| formula | symmetry | functional | result |
|---|---|---|---|
| orthorhombic CuIrWNb | Pmm2 | PET-OMat-S (machine-learned potential) | arithmetic mean of the Voigt and Reuss shear moduli 87.24 GPa; VRH Young's modulus 232.8 GPa; ν_VRH 0.334; polycrystalline longitudinal elastic wave velocity vl 4.904 km/s; transverse elastic wave velocity in the polycrystal 2.447 km/s; ΘD (elastic) 330.2 K |
| rhombohedral SbGaCl6 | R-3 | SevenNet-0 (machine-learned potential) | arithmetic mean of the Voigt and Reuss shear moduli 14.79 GPa; VRH Young's modulus 33.80 GPa; second-order elastic constant C11 30.99 GPa; second-order elastic constant C12 -0.86 GPa; second-order elastic constant C13 11.33 GPa; second-order elastic constant C33 45.70 GPa |